Simulation summary

Task: estimate the r²SCAN result for the (100) surface of zirconium monogermanide (ZrGe) in P2₁3.
Answer: vacuum work function 4.37 eV

Task: estimate the r2SCAN+U result for lanthanum ferroborate (LaFe₃(BO₃)₄) in R32.
Answer: magnetic moment 0.00 μ_B/atom

Q: What does r2SCAN+rVV10 give for Cd₃Mg₂Se₅ in Cmc2₁?
A: The average volume per atom is 27.4 A^3/atom.

Q: What does phonons at Γ and the response to a field (r2SCAN) give for Sn₂Ni₂NbY in R3m?
A: The relative permittivity εr (static, AMSET input) is 26.7 and the effective energy of the polar optical phonons is 28 meV.

Q: What does r2SCAN+rVV10 give for SnCd₂SiP₄ in I4̄?
A: The average volume per atom is 23.0 A^3/atom.

Q: What does r²SCAN give for GaAsO4 in P2/c?
A: The bulk modulus B0 is 232 GPa.

Task: estimate the r2SCAN, without spin-orbit coupling, over all directions result for PtCaO₃ in Cmcm.
Answer: electron band mass 1.27 m0

Task: estimate the HSE06 result for As₂SO₆ in P2₁2₁2.
Answer: calculated bandgap 5.81 eV

Task: estimate the rev-vdW-DF2 result for Ge₂As₂Te₅ in P3̄m1.
Answer: magnetic moment 0.00 μ_B/atom

Task: estimate the r²SCAN result for CaO3 in Aea2.
Answer: r2SCAN-BTE κl ∥ a at 300 K 3.09 W m⁻¹ K⁻¹, r2SCAN lattice thermal conductivity κL in the b direction at 300 K from the phonon Boltzmann equation 3.15 W m⁻¹ K⁻¹, lattice thermal conductivity κL in the c direction at 300 K from the phonon BTE with the r2SCAN functional 2.76 W m⁻¹ K⁻¹, κ-weighted median phonon MFP (r2SCAN, BTE, 300 K) 7.5 nm, mean κ_lat at 300 K with no phonon–isotope scattering (r2SCAN phonon BTE) 3.01 W m⁻¹ K⁻¹ and 4-phonon to total scattering rate ratio for heat-carrying modes (phonon BTE, r2SCAN, 300 K) 37.6 %

Task: estimate the r2SCAN+U result for MnBaRbO₄ in Pnma.
Answer: shear modulus μ 25 GPa and Young's modulus 64 GPa

Q: What does r2SCANh give for GaInN₂ in I4̄2d?
A: The static k value is 11.2.